Sc2Ge3S3Te3 in R3m by r2SCAN+rVV10 -> density of states N(E) averaged over approximately EF ± 0.4 eV 0.221 states/eV per atom
Ba3SiO5 in I4/mcm, Cd_Si defect, 1/4 substitution by PET-OMat-S (machine-learned potential) -> ΔE_sub 9.8 eV
AgSc5Se4S4 in Imm2 by HSE06 -> calculated electronic band gap 2.2 eV
MgCdZn3Te5 in Imm2 by MS2 -> mh* (harmonic average over directions) 0.289 m_0
Al2Au3(10-11) surface in R-3m, 10.5 Å thin film by r2SCAN+D4 -> surface formation energy 1.2 J m-2
Au6RuHf2(001) surface in C2/m, 12.4 Å thin film by optB88-vdW -> density of states N(E) averaged over approximately EF ± 0.2 eV 0.379 states/eV per atom
La2CaTe3(10-10) surface in P-3m1, 11.7 Å thin film by r2SCAN+SOC -> work function φ 3.2 eV
PbSe2(110) surface in Pa-3, 10.1 Å thin film by TM -> ionisation energy 4.4 eV
CaC6 in P63/mmc, Zr_Ca defect, 1/8 substitution by HSE06 -> density of states N(E) averaged over approximately EF ± 0.4 eV 0.154 states/eV per atom
MnFe3Si4 in R3, Ge substituting for Si (next to 6 Fe, 1 Mn and 6 Si), 1 in 16 by HSE06 -> density of states N(E) averaged over approximately EF ± 0.4 eV 0.176 states/eV per atom, degree of spin polarisation around EF 35.91 %, total spin magnetic moment of the cell 35.97 Bohr magnetons, highest spin magnetic moment among all atomic sites 3.305 Bohr magnetons
Al8CoLa2 in Cmmm by PBEsol -> density of states N(E) averaged over approximately EF ± 0.4 eV 0.361 states/eV per atom
BaCu2Al3 in Cmcm, Ni substituting for Cu, 1 in 8 by r2SCAN+rVV10 -> density of states N(E) averaged over approximately EF ± 0.4 eV 0.293 states/eV per atom